Computed values

r²SCAN predicts that CaCuN in #131 has a formation energy of -0.7 eV per atom.
SG4 gives ScZr2MgN in P4/mmm a formation energy of -0.8 eV per atom.
DFT-LDA gives MgTiIrRh in #216 a formation energy of -0.8 eV per atom.
RPA@r2SCAN predicts that TaNbAl in I4mm has a formation energy of -0.2 eV per atom.
MACE-MPA-0 (machine-learned potential) predicts that BePb$_4$SSe$_4$ in #160 has a formation energy of -0.4 eV per atom.
r²SCAN gives NbTi$_2$Ru in #123 a formation energy of -0.4 eV per atom.
HSE gives CdY$_3$N in #221 a formation energy of -1.0 eV per atom.
PET-OMat-S (machine-learned potential) gives RbTlBa$_2$Br$_6$ in #146 a formation energy of -2.0 eV per atom.
HSE gives Ca$_2$Ir$_2$ZnSi in #99 (remark: doubtful: it includes the strain energy of another functional's geometry) a formation energy of -0.7 eV per atom.
GGA-PBEsol predicts that Sn$_2$HfSiO$_8$ in #65 has a formation energy of -2.4 eV per atom.
MACE-MPA-0 (machine-learned potential) gives Sc5SbP4 in Immm a formation energy of -1.3 eV per atom.
SCAN+rVV10 gives K2BaSrSb2 in P-4m2 a formation energy of -0.9 eV per atom.